Calculated properties

We ran rev-vdW-DF2 on the H-transfer step from adsorbed BH2Cl to the W(110) surface, BH2Cl* → BHCl* + H* (remark: not checked against measurements) and found that its reaction energy relative to isolated adsorbed species, without coadsorbate interactions is -0.04 eV.
When NCCN(a) → 2 CN(a) over Rh(111) is calculated with optB88-vdW//rev-vdW-DF2 (remark: not checked against measurements), the reaction energy relative to isolated adsorbed species, without coadsorbate interactions is -0.57 eV.
We ran rev-vdW-DF2//r²SCAN+rVV10 on the reaction O-H* + Ru(EtCp)(dmpd) → O-Ru(EtCp)* + Hdmpd (Ru(EtCp)(dmpd) = (2,4-dimethylpentadienyl)(ethylcyclopentadienyl)ruthenium) on a-TiO2 (4.1 OH/nm²) (surface cell area 1.46 nm²) (remark: not checked against measurements; one patch of a glass that a learned potential made) and found that its reaction energy to the adsorbed products, relative to the separated reactants is -1.16 eV, its reaction energy from the separated reactants to the separated products is 0.62 eV and its desorption energy of the gaseous by-product is 1.78 eV.
We ran r²SCAN+rVV10 on the reaction O-H* + MoO2Cl2 → O-MoO2Cl* + HCl at a full inhibitor layer of aniline (bound by aniline + OH* → C6H6N* + H2O; 4.2 per nm²) on amorphous HfO2 with 6.7 OH per nm² (1.19 nm² cell) (remark: not checked against measurements; one patch of a glass that a learned potential made) and found that its reaction energy from the separated reactants to the separated products is 0.06 eV.
When the reaction C6H15OSi* + H* → C6H16OSi at a full inhibitor layer of (tert-butyl)(dimethylamino)dimethylsilane (bound by SiMe2(tBu)(NMe2) + H* → SiC6H15* + C2H7N; 2.1 per nm²) on a-SiO2 (4.1 OH/nm²) (surface cell area 1.45 nm²) is calculated with optB88-vdW//r²SCAN+rVV10 (remark: r2SCAN+rVV10 missed its lab check on layers' densities and losses; one patch of a glass that a learned potential made; the slab has a lower form), the reaction energy including product desorption is 2.57 eV.
When the reaction F* + H* → HF(g) (recombinative desorption) at two bonded surface atoms (Ge-F and Ge-H) on H/Si(110) surface, H-covered everywhere but the reaction site (1.25 nm² supercell) is calculated with HSE06-D3(BJ)//r²SCAN+rVV10 with a CCSD(T) cluster correction (remark: not checked against measurements), the energy of reaction to the separated products is 1.80 eV, the pre-desorption reaction energy (to adsorbed products) is 1.63 eV and the desorption energy of the gaseous product is 0.17 eV.
When the reaction PhNMe2 → C8H10N* + H* (by C-H scission, with the H going to the surface's N; PhNMe2 = N,N-dimethylaniline) on bare TiN(100) surface (surface cell area 1.16 nm²) is calculated with rev-vdW-DF2//r²SCAN+rVV10 (remark: not checked against measurements), the reaction energy to the adsorbed products, relative to the separated reactants is 0.02 eV.
We ran optB88-vdW//r²SCAN+rVV10 on the reaction O-H* + Ru(EtCp)2 → O-Ru(EtCp)* + EtCpH (Ru(EtCp)2 = bis(ethylcyclopentadienyl)ruthenium) at a full inhibitor layer of butanal (bound by butanal + H* → C4H9O*; 3.0 per nm²), less one molecule per cell, on hydroxylated m-ZrO2(-111) slab carrying 4.5 bridging OH per nm² (surface cell area 1.33 nm²) (remark: not checked against measurements) and found that its reaction energy to the adsorbed products, relative to the separated reactants is 0.87 eV.
When the reaction MoO2Cl2* + Si* → MoO2Cl* + SiCl* on Mo/Si-terminated tetragonal MoSi2(110) is calculated with rev-vdW-DF2 (remark: this method puts whole depositions too far uphill), the reaction energy relative to isolated adsorbed species, without coadsorbate interactions is 0.48 eV.
When the reaction Al(N(CH3)2)(Cp)* → Al(N(CH3)2)* + (Cp)* on Al/Co-terminated CoAl(110) is calculated with RPBE//rev-vdW-DF2 (remark: this method puts whole depositions too far uphill), the reaction energy relative to isolated adsorbed species, without coadsorbate interactions is -0.16 eV.
We ran optB88-vdW//rev-vdW-DF2 on the reaction Ru(Me-amd)2(CO)2* → Ru(Me-amd)2(CO)* + CO* on Ru/Si-terminated CsCl-type RuSi(110) (Me-amd: N,N'-dimethylacetamidinate) (remark: this method puts whole depositions too far uphill) and found that its reaction energy relative to isolated adsorbed species, without coadsorbate interactions is -2.66 eV.
When the etch step (*Si)3Si• + BCl3(g) → (*Si)3SiCl + BCl2(g) (the dangling bond taking Cl from BCl3) on H-Si(111) surface with each top Si atom singly terminated (cell area 1.15 nm²) is calculated with r²SCAN+rVV10 (remark: not checked against measurements), the reaction energy from separated reactants to separated products is 0.74 eV, the reaction energy ΔE_r (free reactants to adsorbed products, desorption excluded) is 0.52 eV and the desorption energy of the gas-phase product is 0.23 eV.
We ran optB88-vdW//rev-vdW-DF2 on the reaction MoCp2Cl2* + BH2* → MoCp2Cl* + BH2Cl* on Mo(110) (remark: this method puts whole depositions too far uphill) and found that its reaction energy relative to isolated adsorbed species, without coadsorbate interactions is -2.19 eV.
We ran RPBE//rev-vdW-DF2 on the reaction CH2NH* → CH2* + NH* on Al-terminated Al3Ta(110) (remark: not checked against measurements) and found that its reaction energy relative to isolated adsorbed species, without coadsorbate interactions is -0.92 eV.
When the surface reaction Ru(C2H5)Cl(CO)3_ads → RuCl(CO)3_ads + C2H5_ads over Ru(0001) is calculated with RPBE//rev-vdW-DF2 (remark: this method puts whole depositions too far uphill; a ligand is bound by another atom than usual), the reaction energy relative to isolated adsorbed species, without coadsorbate interactions is -0.49 eV.
When the reaction Ni(Cp)* → Ni(cyclo[CCHCHCHCH])* + H* on Al/Ni-terminated NiAl(110) is calculated with RPBE//rev-vdW-DF2 (remark: this method puts whole depositions too far uphill), the reaction energy relative to isolated adsorbed species, without coadsorbate interactions is 1.27 eV.
When the reaction RhCl* + H* → Rh* + HCl* on Si-terminated MnP-type RhSi(011) (axes b < a < c) is calculated with r²SCAN+rVV10//rev-vdW-DF2 (remark: this method puts whole depositions too far uphill), the reaction energy relative to isolated adsorbed species, without coadsorbate interactions is 1.54 eV.
We ran RPBE//rev-vdW-DF2 on the surface reaction SiH3F* → SiH3* + F* on the Ni-terminated δ-Ni2Si(100) surface (axes b < a < c) (remark: not checked against measurements) and found that its reaction energy relative to isolated adsorbed species, without coadsorbate interactions is 0.29 eV.
We ran r²SCAN+rVV10 on the etch step *CoCl + *Cl → CoCl2(g) (the Co is an adatom, and takes Cl from the terrace) on Co(0001) with 7.1 Cl per nm² on its terrace (0.84 nm² cell) (remark: not checked against measurements) and found that its reaction energy to the most stable adsorbed product state found is -0.14 eV.
When the reaction In(CH3)3(g) → In(CH3)2* + CH3* (dissociative adsorption; In(CH3)2 goes to the N atom and CH3 to the Al atom) at two bonded surface atoms (bare Al and bare N) on clean (10-10)-oriented AlN surface (1.23 nm² supercell) is calculated with ωB97M-V//r²SCAN+rVV10 (remark: not checked against measurements), the E(product) − E(separated reactants) is -2.67 eV.
When the reaction CCC* → C2* + C* on Si-terminated Mo5Si3(110) is calculated with r²SCAN+rVV10//rev-vdW-DF2 (remark: not checked against measurements), the reaction energy relative to isolated adsorbed species, without coadsorbate interactions is 1.36 eV.
We ran rev-vdW-DF2 on the reaction SiCl3F* → SiCl2F* + Cl* on Co/Si-terminated CoSi(100) (remark: not checked against measurements) and found that its reaction energy relative to isolated adsorbed species, without coadsorbate interactions is -1.16 eV.
When the reaction H2* → 2 H* on Ni/Si-terminated NiSi(111) precovered with 2.6 Si per nm² (supercell area of 1.16 nm²) is calculated with r²SCAN+rVV10//rev-vdW-DF2 (remark: not checked against measurements), the reaction energy relative to isolated adsorbed species, without coadsorbate interactions is -0.83 eV.
When the reaction CH3Br* → CH3* + Br* on Si-terminated C54-TiSi2(111) is calculated with RPBE//rev-vdW-DF2 (remark: not checked against measurements), the reaction energy relative to isolated adsorbed species, without coadsorbate interactions is -1.20 eV.
When the reaction Ir(MeCp)(cod)* + O* → Ir(cyclo[CCH2CH2CHCHCH2CH2CH])(MeCp)* + OH* on Ir(111) (cod: 1,5-cyclooctadiene) is calculated with RPBE//rev-vdW-DF2 (remark: this method puts whole depositions too far uphill), the reaction energy relative to isolated adsorbed species, without coadsorbate interactions is -0.98 eV.
When splitting of Al(CH2CHCH2)(CH3)* into Al(CH3)* + CH2CHCH2* on the mixed aluminum/iridium-terminated IrAl(110) surface is calculated with optB88-vdW//rev-vdW-DF2 (remark: this method puts whole depositions too far uphill), the reaction energy relative to isolated adsorbed species, without coadsorbate interactions is -0.52 eV.
When decomposition of surface-bound cyclo[CH(SiCl)CHCHCHCH] to surface cyclopentadienyl and surface SiCl on NiSi2(111) terminated by Si is calculated with RPBE//rev-vdW-DF2 (remark: not checked against measurements), the reaction energy relative to isolated adsorbed species, without coadsorbate interactions is 0.14 eV.
We ran RPBE//rev-vdW-DF2 on the reaction cyclo[CH2CH2CH2CH2CH2CH]* → cyclo[CH2CH2CH2CH2CHCH]* + H* on Al-terminated Al3Ti(110) (remark: not checked against measurements) and found that its reaction energy relative to isolated adsorbed species, without coadsorbate interactions is 0.39 eV.
When the reaction In(CH3)3(g) → In(CH3)2* + CH3* (dissociative adsorption; In(CH3)2 goes to the As atom and CH3 to the Al atom) at two bonded surface atoms (bare Al and bare As) on clean (110)-oriented AlAs surface (1.36 nm² supercell) is calculated with r²SCAN+rVV10 (remark: not checked against measurements), the E(product) − E(separated reactants) is -2.07 eV.
We ran rev-vdW-DF2 on COH* dissociation to CO* + H* on Si-terminated PtSi(011) (cell axes ordered b < a < c) (remark: not checked against measurements; the surface itself rearranges) and found that its reaction energy relative to isolated adsorbed species, without coadsorbate interactions is -1.10 eV.
When the reaction Si-N + HF → Si-F + H-N of one molecule with one Si-N bond in Si-rich a-SiN:H with 13 at.% H (Si52N56H16 model) (breaking one 1.85 Å bond, chosen for its low saddle-point energy, between an attacked Si with 4 N ligands and a leaving N linking 3 Si at 110° and 131° to the bond) is calculated with r²SCAN+rVV10 (remark: this method missed its lab check on reaction energies; the glass is a bond-switching model; the molecule splits at another bond first), the energy of reaction from the separated gas molecule and glass, negative when energetically favored is -1.69 eV.
We ran r²SCAN+rVV10//rev-vdW-DF2 on the reaction AlFI3* → AlI3* + F* on Al/Rh-terminated RhAl(110) (remark: this method puts whole depositions too far uphill; an adsorbate has partly split) and found that its reaction energy relative to isolated adsorbed species, without coadsorbate interactions is 1.30 eV.